Simulation summary

*AlHI → *AlI + *H on Al3Ti(110) (Al-terminated) / harmonic transition-state theory on rev-vdW-DF2 (remark: this method missed its lab check on barriers) / log10 of the rate constant of the forward reaction in s⁻¹ at 200 °C 9.8 / log10 of the rate constant of the forward reaction in s⁻¹ at 300 °C 10.5 / log10 of the rate constant of the forward reaction in s⁻¹ at 400 °C 10.9 / 300 °C reverse rate constant per site at unit coverages, log10(k/s⁻¹) 10.8
unsupported (001) nanosheet comprising 4 cationic layers of orthorhombic Pca21-HfO2, polar axis c, with 2 H2O taken up on each face per 26 Å² cell / PBEsol on r²SCAN+rVV10 geometries (remark: not checked against measurements) / bulk energy of the parent phase with respect to monoclinic P21/c bulk 60.0 meV per cation
Mo-doped monoclinic ZrO2 (P21/c) with 12.5% of cation sites doped and charge-compensating cation vacancies on 6.25% of cation sites, stress-free, one quasi-random Zr26Mo4O64 cell / LDA (remark: not checked against measurements) / calculated band-gap energy (counting any defect levels) 1.78 eV
amorphous In-Ga-Zn oxide (In:Ga:Zn = 1:3:6), In atom (neighbours O at 2.06, 2.08, 2.14, 2.23, 2.30 and 2.32 Å; nearest metal Zn at 3.01 Å; 4.32 Å from the defect) at an O vacancy holding two H (charge +1; as two H on metals; the missing O was bonded to 4 Zn; nearest metals Zn at 1.8 Å, Zn at 2.1 Å, Zn at 2.5 Å, Zn at 2.8 Å and Ga at 3.4 Å) / HSE06 on r²SCAN geometries (remark: a learned potential made the glass; the structure isn't a minimum in HSE06; this method's Ga and In couplings were 30 to 70% too small in two measured radicals; the isotropic part lacks core polarization; this form is never the stable one in HSE06) / isotropic hyperfine constant A_iso of ¹¹⁵In -98.0 MHz / smallest-magnitude eigenvalue of the In-115 hyperfine matrix -94.0 MHz / intermediate-magnitude principal value of the ¹¹⁵In hyperfine tensor -100 MHz / ¹¹⁵In hyperfine coupling tensor principal component (largest in magnitude) -101 MHz
O⁻ + NbF3⁺ ion-pair channel of gas-phase NbOF3 under electron impact / r²SCAN-D4//ωB97X-D3(BJ) (remark: not checked against measurements) / 0 K thermochemical threshold energy 14.62 eV
gas-phase reaction In(NMe2)2(OH) → In(NMe2)(OH) + NMe2 / PBE0-D3(BJ) (remark: not checked against measurements) / bond dissociation enthalpy at 298 K 203.0 kJ/mol / entropy of reaction, ΔS_rxn (T = 298 K, P = 1 bar) 180 J/(mol K)
wurtzite-structure GaN with 8.33% of its cation sites occupied by Gd, (0001) film at -1% biaxial strain, one quasi-random Ga44Gd4N48 cell / r²SCAN+rVV10 (remark: not checked against measurements) / a-axis lattice parameter 3.203 Å / c-axis lattice constant 5.254 Å
bare TiN(100), RuO4 adsorbed on a full inhibitor layer of acetylacetone (enol) (bound by Hacac → C5H7O2* + ½ H2; 3.4 per nm²), 1.78 nm² cell / rev-vdW-DF2//r²SCAN+rVV10 (remark: not checked against measurements; it binds more strongly between the inhibitors; its electronic state is in doubt; the adsorbed precursor is ionized, so this holds only at about one per cell) / energy change on adsorption of the intact molecule (negative if bound) -1.37 eV
amorphous SiO2 with 4.1 OH per nm², butanal adsorbed, 1.45 nm² cell / transition-state theory on ωB97M-V//r²SCAN+rVV10 (remark: not checked against measurements; one patch of a glass that a learned potential made; the slab has a lower form) / Arrhenius E_des for intact molecular desorption at 250 °C 1.08 eV / log10 of the molecular desorption rate constant in s⁻¹ at 150 °C 5.1 / log10 of the molecular desorption rate constant in s⁻¹ at 250 °C 7.6 / log10 of the molecular desorption rate constant in s⁻¹ at 350 °C 9.2 / log10 of the molecular desorption rate constant in s⁻¹ at 450 °C 10.4
ZnInGaO4 (R3m), vacancy on O's site, ordered model, (1 Ga + 3 Zn)-coordinated O site, neutral / r²SCAN + T-matrix (remark: not checked against measurements; the real, disordered material conducts heat much less well; a lower structure may have been missed; this charge state may not be the stable one) / frequency of resonant phonon scattering 2.0 THz
monoclinic HfO2, space group P21/c, with Ge substituted on 18.8% of the cation sublattice, stress-free, one quasi-random Hf26Ge6O64 cell / PBEsol (remark: not checked against measurements; the monoclinic phase is strongly distorted) / minimum pseudocubic lattice parameter 5.053 Å / intermediate-length cell edge in the pseudocubic setting 5.056 Å / long-axis lattice parameter of the pseudocubic cell 5.329 Å
W(110) bearing 3.5 terrace Cl per nm², etch step *WCl3 + *Cl → WCl4(g) (the W is an adatom, and takes Cl from the terrace), 1.13 nm² cell / r²SCAN+rVV10 / tungsten-chlorine distance in the transition-state geometry, for the bond that forms 2.83 Å / W–Cl separation at the saddle point (shortest of 3 bonds broken in the reaction) 2.61 Å / length of the longest of 3 scissile W-Cl bonds in the transition-state geometry 4.52 Å / lower bound on the imaginary frequency of the transition state 94 cm-1
β-Si3N4(0001) (NH2: 6.0 nm⁻², NH: 6.0 nm⁻²), etch step (*N)2(*NH)Ti(NH2) + HF(g) + H2O(g) → (*N)2(*NH)TiF + H2O(g) + NH3(g) (HF replacing NH2, with H2O as the proton's relay; Ti in place of the reacting Si atom), 1.50 nm² cell / HSE06-D3(BJ)//r²SCAN+rVV10 with a ωB97M-V cluster correction (remark: not checked against measurements) / simultaneous adsorption energy of both reactant molecules (below zero when bound) -1.18 eV / energy of reaction for infinitely separated reactants and products -1.27 eV / energy of reaction from infinitely separated reactants to surface-bound products prior to desorption -2.00 eV / ΔE for desorbing both volatile reaction products 0.73 eV
unpassivated Mo(110) surface, reaction MoCl5 → MoCl4* + Cl* (dissociative adsorption), 1.12 nm² cell / RPBE//r²SCAN+rVV10 (remark: not checked against measurements; other bonds change too) / energy change on going from the separated reactants to the product -4.95 eV
pseudomorphic Ti on Pd(111), 3 monolayers / r²SCAN+rVV10 (remark: the slab's magnetism may be an artefact) / work function 4.33 eV / closest film–substrate contact to Pd, first film layer 2.66 Å / top-layer spin magnetic moment per atom (Hirshfeld, absolute value) 1.12 μ_B / εd − EF (top layer) 1.32 eV
the product complex of the gas-phase reaction Si(CH3)2(N(CH3)2)2 + B(OH)(OSiH3)2 → Si(CH3)2(N(CH3)2)(OB(OSiH3)2) + HN(CH3)2, singlet; second reactant: a molecular model of boron's hydroxyl; surface modeled: silica / ωB97M-V//ωB97X-D3(BJ) (remark: not checked against measurements) / ΔH(298 K) relative to separated reactants -125.7 kJ/mol
orthorhombic PdSn, r2SCAN structure, axes b < a < c / LAK / specific Sharvin conductance, (001) plane 0.370 ×10¹⁵ S/m² / specific Sharvin conductance, (100) plane 0.459 ×10¹⁵ S/m² / specific Sharvin conductance, (010) plane 0.451 ×10¹⁵ S/m² / specific Sharvin conductance, (110) plane 0.475 ×10¹⁵ S/m² / specific Sharvin conductance, (101) plane 0.461 ×10¹⁵ S/m² / specific Sharvin conductance, (011) plane 0.442 ×10¹⁵ S/m²
zinc-blende InP (F-43m, No. 216), P-O pair (P_{In}–O_{P}), in its lowest form at each charge / r²SCAN / P_min (q = +1, EF at VBM), lowest principal value of the elastic dipole tensor Pij (P > 0 for expansion) -17.6 eV / intermediate principal double-force moment of the defect (elastic dipole, positive = expansive), charge +1, Fermi level at the top of the valence band -17.6 eV / largest elastic dipole eigenvalue at charge +1, Fermi energy at the valence-band maximum (positive if the lattice expands) 1.9 eV
an isolated pair of neutral Co and Cu atoms, lowest electronic state found, spin-unrestricted / scalar-relativistic MP2 (remark: unlike r2SCAN's) / excess of α over β electrons at an interatomic distance of 0.5 Å 0.00 / excess of α over β electrons at an interatomic distance of 1.1 Å 2 / excess of α over β electrons at an interatomic distance of 1.3 Å 0.00
SiH2Cl2* dissociation to SiHCl2* + H* over Cl-precovered (10.3 nm⁻²), Si-terminated C54-TiSi2(111), 1.36 nm² cell / rev-vdW-DF2 (remark: this method missed its lab check on clean surfaces' barriers; the layer has a lower arrangement that the search missed; the surface itself rearranges; counts from the reactant's rearranged layer; the top may be too high, as its layer is in a higher form than the reactant's; may include a further rebuilding of the surface) / transition-state energy referenced to the vapor-phase reactant 1.23 eV
Pd2Si (P-62m, No. 189), 0.2 at.% excess Si / PBEsol + dilute-defect thermodynamics (remark: the same calculation in r2SCAN missed its lab check on diffusion in compounds; the crystal distorts easily, so it may depend on the cell) / apparent activation energy for diffusion parallel to c by the Pd vacancy mechanism at 300 °C, formation and migration energies combined 1.63 eV / apparent activation energy for diffusion parallel to c by the Si vacancy mechanism at 300 °C, formation and migration energies combined 2.52 eV / effective activation energy of Pd interstitial diffusion along the c axis at 300 °C (formation + migration) 2.71 eV / effective activation energy of Si interstitial diffusion along the c axis at 300 °C (formation + migration) 0.00 eV
solid Mo(C5H8N2)2(C5H7N2)2(NtBu)2 (C5H8N2 has SMILES Cc1cc(C)[nH]n1, C5H7N2 has SMILES Cc1cc(C)[n-]n1), molecular crystal, space group Pc, 2 formula units per primitive cell / PBE0-D4//rev-vdW-DF2 (remark: the same calculation in rev-vdW-DF2 missed its lab check on differences between like compounds) / E_sub (no ZPE or thermal corrections) 145.1 kJ/mol / sublimation enthalpy at 298 K from the static energy with a −2RT correction 140.1 kJ/mol / D4 dispersion contribution to the static sublimation energy 172.8 kJ/mol
Rh substituting for W in amorphous W36Si14N50, mean over sites / r²SCAN (remark: not checked against measurements; a learned potential made the glass; some hops don't start from their lowest state; other atoms move most in some hops; some hops differ from the host atom's; only 2 sites gave a value; sites were chosen for an easy hop of the host's atom) / ΔQ relative to W self-diffusion (ΔEm − Eb, vacancy mechanism, Eb > 0 for attraction) -0.57 eV
bare Ru(0001), reaction H2 → H* + H* (dissociative adsorption), 1.01 nm² cell / RPBE//r²SCAN+rVV10 (remark: r2SCAN+rVV10 missed its lab check on barriers) / activation energy from the adsorbed state 0.03 eV / ΔE‡ measured from the infinitely separated reactants -0.24 eV / reverse barrier 0.63 eV
Mo at the Σ5 (210)[001] symmetric tilt grain boundary in fcc Ir, substituting for Ir, 3.03 solute atoms per nm² / PBEsol + Landauer transport (remark: the same calculation in r2SCAN missed its lab check on pure metals' clean boundaries; may not be converged) / additional specific resistance due to the solute 0.189 fΩ m² / specific resistance (resistance × area) 0.637 fΩ m² / average probability of electron reflection 56.8 % / Landauer conductance per unit area 0.8914 ×10¹⁵ S/m²
near-interfacial V_O defect containing 2 added H atoms, m-HfO2(001) on a-SiO2, 0.5 Å into the monoclinic HfO2 from interface 2 / HISS (remark: one site in one model; a nearby site is lower; a lower state of another sort isn't counted; includes a wider rearrangement of the stack; the same calculation in HSE06 missed its lab check) / trap energy above the monoclinic HfO2 valence band, +2/0 transition 3.57 eV
aniline adsorbed on bare RuO2(110), coverage 0.85 per nm², intact / rev-vdW-DF2 (remark: the same calculation in r2SCAN+rVV10 missed its lab check) / E_slab+ads − E_slab − E_ads,free -2.34 eV
wurtzite Al0.83Sc0.17N with Y on 8.33% of the cation sites, stress-free, one quasi-random Al36Sc8Y4N48 cell, lowest unconstrained path found for polarization reversal in 48 formula units / LDA (remark: not checked against measurements) / energy barrier to polarisation reversal, ΔEb 64.2 meV per formula unit
one Cr atom on free-standing pristine monolayer 1H-WSe2, where it lands, in a periodic sheet of 81 atoms / HSE06+rVV10 on r²SCAN+rVV10 geometries / energy of the highest occupied state referenced to the atom-side vacuum level -4.03 eV / E_LUMO vs. vacuum level on the side with the atom -3.47 eV
TiN(111)/o-Hf0.5Zr0.5O2/TiN(111) capacitor with 5.6 excess O atoms/nm², O atom (bonded to 2 Zr at 2.08 to 2.28 Å and 2 Hf at 2.16 to 2.21 Å; 2.4 Å from the defect's centre; 4.1 Å into the orthorhombic Hf0.5Zr0.5O2 from the electrode's outer plane that the polarization points away from) at an O vacancy (3.8 Å into the orthorhombic Hf0.5Zr0.5O2 from the electrode's outer plane that the polarization points away from) in a stack / r²SCAN ΔSCF (remark: atoms' shifts narrowly missed their lab check; one small model of the interface; the oxide has a head-to-head domain wall; the oxide's binding energies are probably too high) / BE(O 1s) from the Fermi level after calibration against a single measured line 531.81 eV
Sn–O bond cleavage in Sn(OH)3-OSn(OH)3 (a cluster model of SnO2) by OH⁻ in aqueous solution, 6 further explicit waters, etchant at 1 mol/L, hydrolysis / ωB97M-V/SMD//B3LYP-D4 (remark: this method missed its lab check; in ωB97M-V/SMD it lies below a neighboring minimum, so is no barrier from that side; includes the metal's uptake of water; the metal may hold too few waters; forms with a further bridge, which can be much lower, were left out) / ΔGTS relative to the free reactants for Sn–O bond scission at 25 °C -129.8 kJ/mol
one Co atom on a perfect, vacancy-free 1T-HfS2 ML sheet (freestanding), where it lands / r²SCAN+rVV10 (remark: this method missed its lab check) / vertical distance from the sheet midplane 1.91 Å